DFT results

DFT (LDA) run on CoZnSn, (100) film, about 10 Å thick (on the ordered crystal's own axes), with Cu for the outermost Co finished: E_vac − E_F = 4.58 eV
N12 run on tetragonal tantalum vanadium silicide Ta2VSi2 (P4/mbm), (100) surface plane, 6.4 Å thick finished: E_vac − E_F = 4.16 eV